With r2SCAN + T-matrix and Boltzmann transport, we obtain for B-site Cu in cubic BP (-2 charge state, 1 × 10²⁰ defects per cm³, excluding phonon scattering by free carriers) (remark: this method missed its lab check on dopants that give free carriers) an average defect scattering rate of 1.5 THz phonons from the force-constant difference alone of 0.037 ns⁻¹, an average defect scattering rate of 2 THz phonons from the force-constant difference alone of 0.12 ns⁻¹, an average defect scattering rate of 3 THz phonons from the force-constant difference alone of 0.63 ns⁻¹, an average defect scattering rate of 4 THz phonons from the force-constant difference alone of 2.3 ns⁻¹, an average defect scattering rate of 6 THz phonons from the force-constant difference alone of 31 ns⁻¹ and an average defect scattering rate of 8 THz phonons from the force-constant difference alone of 120 ns⁻¹.
With r2SCAN+rVV10, we obtain for a C atom (in a molecule with no bond to the surface; bonded to 3 H and C) of intact adsorbed HexSH on Ru(0001)-(1×1)-H with H in all fcc hollows (adsorbate coverage of 0.99 per nm²) a bond length d(C-H) of 1.09 Å, a d_C-C of 1.52 Å and a z coordinate relative to the highest non-hydrogen atom of the slab without adsorbate of 4.0 Å.
Calculations on a Ga atom (bonded to 5 O; 3.47 Å from the defect) at an O vacancy holding one H (charge +1; as H on metal; the missing O was bonded to 4 Zn; nearest metals Zn at 1.7 Å, Zn at 1.9 Å, Zn at 2.1 Å, Zn at 2.4 Å and Zn at 3.4 Å) in amorphous Ga-Zn-O with Ga:Zn = 1:2 with DFT (r2SCAN) (remark: not checked against measurements; a learned potential made the glass; without the cell's charged background, about 0.2 eV higher per unit of positive charge; with the core hole its sign may differ) yield a ΔEB(Ga 1s, initial state) with respect to the pristine-film Ga average of 0.12 eV and a Ga 1s binding energy shift without final-state effects, relative to the same atom in the absence of the defect of -0.06 eV.
With DFT (r2SCAN), we obtain for an interface-adjacent O vacancy for o-HfO2(100) on a-SiO2 (4.5 Å into the orthorhombic HfO2 from interface 1, at a site bonded to 3 Hf, Fermi level at the VBM of orthorhombic HfO2, against O2 molecules) (remark: one site in one model; not checked against measurements) a ΔEf, charge state +1 of 3.42 eV, a ΔEf, charge state 0 of 6.89 eV, a ΔEf, charge state -1 of 11.51 eV and a ΔEf, charge state -2 of 15.91 eV.
With r2SCAN+rVV10//rev-vdW-DF2, we obtain for NH(ad) → H(ad) + N(ad) on the Al-terminated D0₂₃ ZrAl3(110) slab (remark: the same calculation in rev-vdW-DF2 missed its lab check) a reaction barrier measured from the adsorbed reactant of 1.55 eV.
Calculations on acetylacetone (enol) adsorbed on α-cristobalite SiO2(101) with 4.9 Cl per nm² (0.61 intact molecules per nm²) with r2SCAN+rVV10 yield a shortest nonbonded H···O distance between adsorbate H and surface O of 2.47 Å and a maximum change in O–H bond length upon adsorption of -0.017 Å.
With BEEF-vdW on rescaled rev-vdW-DF2 geometries, we obtain for F in-diffusion at Si/Ti-terminated Ti5Si3(0001) (θ_F = 10.4 nm⁻² (5 atoms/cell), least-bound atom, IS: lowest subsurface minimum at depth ≤ 2.15 Å, FS: lowest minimum at depth 2.15–4.3 Å, rest of the adlayer still adsorbed) (remark: not checked against measurements) an overall activation barrier Ea (not ZPE-corrected) of 1.43 eV.
Calculations on Ge-site N in zinc-blende GeSi [F-43m] (ordered model, charge state 0, 1 unpaired spin, off-center N after relaxation) with HSE06 (partly with r2SCAN force constants) + T-matrix (remark: not checked against measurements; leaves out scattering by the defect's spin or reorientation; from a small supercell, whose images affect the defect strongly; the real, disordered material conducts heat much less well) yield a lowest phonon scattering resonance frequency (sharp or broad) from phase-shift analysis of 4.8 THz.
Calculations on the complex formed by Sn-site Ga and Sn-site Al in rutile SnO2 [P42/mnm] (charge -1, spin 1/2, about Cs symmetry, nucleus: Ga with 6 O at 1.95 to 2.23 Å, part of the defect, 2.23 Å from the atom with the most spin) with hybrid DFT (HSE06) (remark: the isotropic part lacks core polarization) yield an isotropic hyperfine parameter a(⁶⁹Ga) of -28.6 MHz and a dipolar hyperfine coupling T(⁶⁹Ga) (A∥ = A_iso + 2T) of -0.54 MHz.
Calculations on the mean spectrum of 8 random O atoms in amorphous indium gallium zinc oxide with an atomic ratio of In:Ga:Zn = 1:4:1 (no defects, quench #6, broadening = 1 eV, energy calibrated to expt. ZnO peak) with r2SCAN with a full core hole (remark: such values missed their lab check; a learned potential made the glass) yield an O K-edge absorption onset at a cross section of 0.25 Mb of 532.33 eV, an O K-edge XAS centroid (528–548 eV) of 538.68 eV and a position of the only O K-edge absorption peak of 534.7 eV.
With r2SCAN with HSE06 band edges, we obtain for the Ni interstitial in zircon (ZrSiO4) (growth conditions chosen to minimise the dopant's formation energy, Ni chemical potential 0 eV referenced to the element) (remark: a lower state may be missing; the defect may not keep this charge in a larger cell; an unsure finite-size correction; not checked against measurements) a ΔEf(q = +4) with the Fermi energy at the VBM of -4.36 eV.
Calculations on CH2NCH2* → CH2NCH* + H* on Al/Cu-terminated η2-CuAl(001) (axes b < c < a) with rev-vdW-DF2 (remark: this method missed its lab check; only an estimate, as no saddle converged) yield a reaction barrier measured from the adsorbed reactant of 0.97 eV.
With rev-vdW-DF2, we obtain for the dissociation of adsorbed SiHCl3 into adsorbed SiCl3 and adsorbed H on the Si-terminated (011) surface of MnP-type RhSi (b < a < c setting) precovered with 10.1 F per nm² (1.58 nm² surface supercell) (remark: the layer has a lower arrangement that the search missed; the surface itself rearranges; counts from the reactant's rearranged layer; the top may be too high, as its layer is in a higher form than the reactant's; may include a further rebuilding of the surface) a TS Si···H distance (bond cleavage) of 1.80 Å, a magnitude of the TS imaginary frequency with the slab atoms held fixed of 136 cm-1, a net Bader charge of the adsorbate at the transition state of 0.17 e and a ZPE difference between transition state and initial state of -0.07 eV.
Calculations on the complex formed by Zr-site Y and O-site F in monoclinic ZrO2 [P21/c] (charge -1, spin 1/2, on the O site with 3 Zr at a mean 2.09 Å, about C1 symmetry, nucleus: Zr with 7 O at 2.05 to 2.29 Å, 5.71 Å from the atom with the most spin) with hybrid DFT (HSE06) yield a Voronoi atomic spin population ρ of 0.009 electrons, a PAW-sphere s spin population of the atom of 0.002 electrons and a d contribution to the site's PAW-sphere spin magnetisation of 0.007 electrons.
With optB88-vdW on rev-vdW-DF2 geometries, we obtain for an ordered monolayer of the sulfonic acid C4H10O3S (R-SO3H → RSO3* + H*, R = butyl, H* on a surface anion) on unfunctionalized AlN(10-10) (remark: this kind of calculation missed its lab check) a most stable coverage by energy per molecule (among 2.59, 3.24 and 4.32) of 3.24 molecules/nm².
With hybrid DFT (HSE06), we obtain for the complex formed by Y-site Zr and O-site F in cubic Y2O3 (charge +1, spin 1/2, on the Y site with 6 O at a mean 2.28 Å, about C1 symmetry, nucleus: O with 4 Y at 2.24 to 2.32 Å, 3.9 Å from the atom with the most spin) a ¹⁷O A-tensor eigenvalue of smallest magnitude of -6.53 MHz, a ¹⁷O A-tensor eigenvalue of intermediate magnitude of -6.56 MHz, a largest-magnitude principal value of the ¹⁷O hyperfine tensor of -12.2 MHz and a core correction A1c to the ¹⁷O Fermi-contact hyperfine coupling of 1.28 MHz.
With rev-vdW-DF2, we obtain for SiH4 adsorbed on a silicon-terminated TaSi2(10-12) slab precovered with 15.7 fluorine atoms per nm² (1.53 nm² surface supercell) (remark: this method missed its lab check on clean surfaces; the surface itself rearranges; the layer rearranges into a lower form than its reference; an adsorbed state may be short-lived; it may split as it lands; the layer has a lower arrangement that the search missed; the search may have missed a lower arrangement of the layer; may include a further rebuilding of the surface) an adsorption energy, with more negative values meaning stronger binding of -0.27 eV.
With DD-r2SCAN, we obtain for Ti-site Mg in rutile TiO2 [P42/mnm] (μ_tot(q = -1) = 1 μB, μ_tot(q = -2) = 0 μB) (remark: one charge is never the lowest (negative U); depends on the cell's size; such values missed their lab check) a vertical photoluminescence energy for electron capture at charge -1 of 1.60 eV.
Calculations on interstitial F in the subsurface of ferromagnetic Ni(111) (weakest-bound F at 10.5 atoms/nm² (5/cell), most stable subsurface site at depth ≤ 2.15 Å, others still adsorbed) with rev-vdW-DF2 (remark: this method missed its lab check on pure metals) yield an energy relative to the F adatom of 3.14 eV.
With r2SCAN+rVV10//rev-vdW-DF2, we obtain for CHCCHCCF2 on the Al/Cu-terminated (101) facet of the θ phase of CuAl2 (remark: the same calculation in rev-vdW-DF2 missed its lab check on binding energies) a Gibbs free energy change on adsorption (harmonic) at 200 °C and 10 Pa of -1.83 eV, a Gibbs free energy change on adsorption (harmonic) at 300 °C and 10 Pa of -1.50 eV and a Gibbs free energy change on adsorption (harmonic) at 400 °C and 10 Pa of -1.18 eV.
Calculations on orthorhombic IrSi [Pnma] (structure type MnP, b < a < c, shear plane (101), shear direction [010], all other σij = 0) with DFT (r2SCAN) (remark: past the first instability in r2SCAN) yield an energy increase ΔE relative to the unsheared crystal at 17.5% shear strain of 115.7 meV/atom and an energy increase ΔE relative to the unsheared crystal at 21% shear strain of 147.1 meV/atom.
Calculations on the complex formed by the H interstitial and a vacancy on the N sublattice in beta-Si3N4 (on N bonded to 3 Si at 1.74 Å on average, magnetization 0 μB per cell at charge -2 and 1 μB per cell at charge -3) with HISS yield a mass-weighted displacement ΔQ between charge states -2 and -3 of 1.81 amu^½ Å and a ΔR_max between charge states -2 and -3 of 0.17 Å.
Calculations on Fe on Zn's site in ZnInGaO4 [R3m] (ordered model, charge +2, 4 unpaired electrons, no free-carrier scattering, 1e20 defects/cm³) with HSE06 (partly with r2SCAN force constants) + T-matrix and Boltzmann transport (remark: the same calculation in r2SCAN missed its lab check on dopants that give free carriers; leaves out scattering by the defect's spin or reorientation; the real, disordered material conducts heat much less well) yield a mean phonon-defect scattering rate at 1.5 THz (mass perturbation only) of 0.011 ns⁻¹.
Calculations on the reaction CHCHCH* → C2H2* + CH* on Ni/Si-terminated NiSi(010) (axes b < a < c) with rev-vdW-DF2 (remark: not checked against measurements) yield a reaction energy at infinite separation of the adsorbed species of -0.10 eV.
Calculations on a Zn atom (bonded to 3 O and 1 H; to 4 O without the defect; 1.66 Å from the defect) at an O vacancy holding two H (charge 0; as two H on metals; the missing O was bonded to 2 In, 1 Ga and 1 Zn; nearest metals Zn at 1.7 Å, Ga at 2.0 Å, In at 2.8 Å, In at 2.8 Å and In at 3.2 Å) in amorphous In-Ga-Zn oxide (In:Ga:Zn = 3:2:1) with DFT (r2SCAN) (remark: such values missed their lab check; a learned potential made the glass; includes a lasting rearrangement of the glass) yield a ⁶⁷Zn quadrupole coupling C_Q (eQV_zz/h) of 16.7 MHz and a ηQ of 0.42.
With rev-vdW-DF2, we obtain for NH3 on Br/Mo(321) at an Br precoverage of 7.2 atoms/nm² (1.11 nm² surface supercell) (remark: this method missed its lab check on clean surfaces) an adsorption energy, with more negative values meaning stronger binding of -1.07 eV and a change in adsorption energy relative to the clean surface (positive = weaker binding) of 0.12 eV.
Calculations on solute Ta atoms in hexagonal NbSi2 [P6222] (chemical-potential range limited by precipitation of the pure elements or by vacancies forming spontaneously, without other compounds as competing phases) with RPBE on r2SCAN geometries (remark: the same calculation in r2SCAN missed its lab check; this route is in doubt) yield an equilibrium activation energy Q for diffusion via Nb vacancies in the Nb-rich limit, measured from its lowest-energy site of 8.33 eV and a Si-rich equilibrium activation enthalpy of diffusion via V_Nb, with its most stable site as the zero of energy of 6.75 eV.
With RPBE//rev-vdW-DF2, we obtain for AlH(CH3) adsorbed on Al/Sc-terminated Al3Sc(111) precovered with 10.3 Sc per nm² (1.16 nm² cell) (remark: the same calculation in rev-vdW-DF2 missed its lab check on clean surfaces; an adsorbed state may be short-lived) an E_f relative to Al(s) and CH4(g) of -0.25 eV.
With RPBE, we obtain for diffusion of the pair of substitutional Pd and a vacancy on Ni sites along the Σ5 (310)[001] symmetric tilt grain boundary in CsCl-type NiAl (remark: not checked against measurements; a lower path may exist) a [001] migration barrier of 1.67 eV.
Calculations on the reaction In(CH3)2* → InCH3* + CH3* (decomposition of an adsorbed fragment; the group's CH3 moves to a surface Al atom that is three or more bonds from its site, and its In atom bonds to a surface As atom that is two bonds from its site) at two bonded surface atoms (Al-CH3 and As-In(CH3)2) on otherwise clean AlAs(110) (1.36 nm² cell) with r2SCAN+rVV10 (remark: not checked against measurements) yield a net energy change on reaction, ΔE of 0.01 eV and an energy of reaction to the product, lowest-energy site found of -0.40 eV.
Calculations on Ga on Al's site next to a vacancy of O in alpha-Al2O3 [R-3c] (net spin 1 μB at charge -1 and 0 μB at charge -2) with DD-r2SCAN + one-dimensional multiphonon theory with HSE06 coupling (remark: depends on where the coupling is taken; such values missed their lab check badly, and real capture can be far faster) yield a direct nonradiative multiphonon electron capture cross section at room temperature, initial charge state -1 of 1.7e-16 cm².
With HSE06 ΔSCF on r2SCAN geometries, we obtain for In on Cd's site next to a vacancy of Cd in zinc-blende CdTe [F-43m] (charge -1, atom: Te with 3 Cd at 2.78 to 2.79 Å, 2.6 Å from the defect) (remark: such values missed their lab check, which had only other elements) a Te 3d core-level shift relative to the perfect crystal of -0.80 eV.